r²SCAN predicts that Fe2Ni3Rh (Cmmm, orthorhombic) has an interband part of Im ε(ω) at a photon energy of 3 eV of 17 and an interband part of Im ε(ω) at a photon energy of 5 eV of 5.4. r²SCAN gives PPt5Zr (P4/mmm, tetragonal) an interband part of Im ε(ω) at a photon energy of 0.5 eV of 24, an interband part of Im ε(ω) at a photon energy of 0.75 eV of 26, an interband part of Im ε(ω) at a photon energy of 1 eV of 29, an interband part of Im ε(ω) at a photon energy of 1.25 eV of 29, an interband part of Im ε(ω) at a photon energy of 1.5 eV of 26 and an interband part of Im ε(ω) at a photon energy of 2 eV of 28. r²SCAN gives AgSnZr2 (P4/mmm, tetragonal) an interband part of Im ε(ω) at a photon energy of 0.5 eV of 64, an interband part of Im ε(ω) at a photon energy of 0.75 eV of 33, an interband part of Im ε(ω) at a photon energy of 1 eV of 26, an interband part of Im ε(ω) at a photon energy of 1.25 eV of 19, an interband part of Im ε(ω) at a photon energy of 1.5 eV of 17 and an interband part of Im ε(ω) at a photon energy of 2 eV of 12. r²SCAN predicts that As3Ni2Sr3 (Cmcm, orthorhombic) has an interband part of Im ε(ω) at a photon energy of 0.5 eV of 11, an interband part of Im ε(ω) at a photon energy of 0.75 eV of 13, an interband part of Im ε(ω) at a photon energy of 1 eV of 8.7, an interband part of Im ε(ω) at a photon energy of 1.25 eV of 12, an interband part of Im ε(ω) at a photon energy of 1.5 eV of 16 and an interband part of Im ε(ω) at a photon energy of 2 eV of 13.